First-principles data

Within r2SCAN+rVV10, AuIn5Se8 (space group P-42m) is found to have an E(VB) − E(VB−1) of 0.00 eV. Y2SnC (space group R-3m) was studied in r2SCAN, where its ρ × λ (worst axis) equals 120 ×10⁻¹⁶ Ω m². Within r2SCAN, Sc3O3Se (space group R-3) is found to have a ΔHf of -3.18 eV per atom. CaFe2(SeO3)4 (space group P1) was studied in r2SCAN+U shifted to the HSE06 gap, where its zero-frequency electronic refractive index equals 1.97, its ε∞ equals 3.87, its real part of the complex refractive index at 589 nm equals 2.03, its static electronic birefringence equals 0.154, its optical anisotropy Δn (589 nm) equals 0.174 and its Abbe's number equals 19. Sc2Hf2Co3 (space group R-3m) was studied in r2SCAN, where its minimum hafnium–cobalt bond distance d_min equals 2.60 Å and its minimum scandium–cobalt bond distance d_min equals 2.70 Å. Within r2SCAN, CrFe8 (space group I4/mmm) is found to have a L* of 81, a CIE 1976 a* coordinate of -1, a CIELAB b* (+ yellow, − blue) of 2 and a CIELAB chroma C* of 2. Within r2SCAN+rVV10, C2H12MoN6O4 (space group P2_1/m) is found to have an energy above hull (E_hull) of 7 meV per atom, an atomization energy per atom of 4.29 eV per atom and a volumetric mass density of 2.01 g/cc. Within r2SCAN, La12Ni6In (space group Im-3) is found to have a compression modulus of 41 GPa. Within r2SCAN, Ba2SbO2Se2 (space group I4/mmm) is found to have a N(EF) with SOC of 0.16 per eV per atom. Within r2SCAN, Sr2In3 (space group Cmce) is found to have an interband contribution to ε2 at 0.5 eV of 53, an interband contribution to ε2 at 0.75 eV of 49, an interband contribution to ε2 at 1 eV of 28, an interband contribution to ε2 at 1.25 eV of 22, an interband contribution to ε2 at 1.5 eV of 23 and an interband contribution to ε2 at 2 eV of 18. Within r2SCAN, Pd3Pt2 (space group I4/mmm) is found to have a saturation magnetization of 0.30 T and a degree of spin polarisation at the Fermi energy of -48 %. Within r2SCAN, SrAl2Si2 (space group P6_3/mmc) is found to have a minimum aluminum–silicon bond distance d_min of 2.52 Å and a minimum strontium–silicon bond distance d_min of 3.19 Å. La3Ir2 (space group R-3c) was studied in r2SCAN, where its average Bader charge of La equals 1.27 e and its average Bader charge of Ir equals -1.91 e. Within r2SCAN, YMg2Au4Zn (space group R-3m) is found to have an average Bader charge of Y of 1.84 e, an average Bader charge of Mg of 1.60 e, an average Bader charge of Au of -1.38 e and an average Bader charge of Zn of 0.48 e. K2NaOCl (space group Amm2) was studied in r2SCAN+rVV10, where its E(VB) − E(VB−1) equals 0.00 eV. Zr5Al2Te2 (space group Cmce) was studied in r2SCAN, where its Re(ε) at 633 nm equals 1.7 and its absorptive part ε2 of the complex permittivity for 633 nm light equals 16. Bi7O6F9 (space group Aem2) was studied in r2SCAN, where its electron occupation of the 2p subshell per fluorine atom equals 5.6 and its DOS-weighted average of E − E_VBM over occupied F 2p states equals -3.90 eV. Am2O2At (space group C2/m) was studied in r2SCAN, where its net spin magnetisation including spin-orbit coupling equals 12.70 μB per formula unit. InTe5 (space group Cm) was studied in r2SCAN+rVV10, where its minimum indium–tellurium bond distance d_min equals 2.96 Å and its shortest Te–Te bond length equals 2.98 Å. Within r2SCAN, Li2BiPuO6 (space group R-3) is found to have a V/N of 12.9 Å³/atom. Within HSE06, C4H5N3O2 (space group P2_1/c) is found to have a calculated band gap of 5.18 eV. Within r2SCAN, Ti5MoGa2 (space group P-4m2) is found to have a L* of 81, a CIE 1976 a* coordinate of 1, a CIELAB b* (+ yellow, − blue) of 4 and a CIELAB chroma C* of 4. Within HSE06, Rb3Ru2O6 (space group R3) is found to have a calculated band gap of 1.58 eV. YRu3Si7 (space group R-3c) was studied in r2SCAN, where its density of states at the Fermi level equals 0.47 per eV per atom.